{"compound": "Ru4RhPt", "space_group": "C2/m", "system": "99Ru Mössbauer spectrum", "method": "r2SCAN", "mean isomer shift against Ru metal [mm/s]": -0.07}